Computed values

When HfTiZr₂O₈ [P4̄2m] is calculated with TPSS (remark: doubtful: it includes the strain energy of another functional's geometry), the enthalpy of mixing ΔH_mix from the Pban end members HfZrO₄ and TiZrO₄ is -8.909 meV/atom.